Simulation summary

When CoTcZr2(110) surface [Fm-3m, #225] is calculated with RPBE, the adsorption energy of C by RPBE is 0.83 eV, the adsorption energy of CH3 by RPBE is 0.09 eV and the adsorption energy of C less that of CH3 by RPBE is 0.74 eV. When HfPd [Cmcm, #63] is calculated with r²SCAN, the bulk modulus is 159 GPa. When Rb2Se2 [P-62m, #189] is calculated with r²SCAN+rVV10, the energy of formation is -1.1 eV per atom. We ran HSE06+D3 on CdHg4Se5 [I-4m2, #119] and found that its net moment is 0.0 μB per atom.